Calculated properties

| formula | symmetry | case | theory | remark | result |
|---|---|---|---|---|---|
| BaLi4Sb2 | R-3m | - | r²SCAN | - | hole effective mass mh* harmonically averaged over directions 0.361 m_0 |
| ZnZrO3 | R3c | - | mTASK | doubtful | hole effective mass mh* harmonically averaged over directions 3.061 m_0 |
| NaHgPS4 | I-4 | - | r²SCAN | - | hole effective mass mh* harmonically averaged over directions 1.575 m_0 |
| Au2B2S2TeSe | C2 | - | SCAN+rVV10 | - | hole effective mass mh* harmonically averaged over directions 0.579 m_0 |
| Cd2Be2SSe3 | P3m1 | - | GGA-PBEsol | - | hole effective mass mh* harmonically averaged over directions 0.363 m_0; VRH shear modulus G 22.80 GPa; VRH Young's modulus 61.01 GPa; elastic constant C11 88.24 GPa; elastic constant C12 42.03 GPa |
| Lu2ScAlO6 | C2/m | uniaxial [010] strain of +1.5% | N12 | - | hole effective mass mh* harmonically averaged over directions 1.299 m_0 |
| MgPb4SSe4 | I4/m | (001) in-plane biaxial strain of +1%, no out-of-plane cell relaxation | r²SCAN | - | hole effective mass mh* harmonically averaged over directions 0.232 m_0 |
| CaO | Pm-3m | 2 GPa | rSCAN | - | hole effective mass mh* harmonically averaged over directions 0.739 m_0 |
| C10H8I2N2Pt | C2/c | at 1 GPa | rVV10 | doubtful | hole effective mass mh* harmonically averaged over directions 2.327 m_0 |
| BiGaTeO6 | P312 | - | SCAN+rVV10 | - | hole effective mass mh* harmonically averaged over directions 0.607 m_0 |
| Sc2GaF9 | P-3m1 | -1.2% uniaxial strain along [0001] | r²SCAN | doubtful | hole effective mass mh* harmonically averaged over directions 3.184 m_0 |
| Pb2LiCuS2F2 | P-4m2 | (001) plane strained biaxially by -1.2% | r²SCAN | - | hole effective mass mh* harmonically averaged over directions 1.231 m_0; energy difference ΔE with respect to the unstrained lattice 1.879 meV per atom; average in-plane normal stress (+ tensile, − compressive) -1.295 GPa |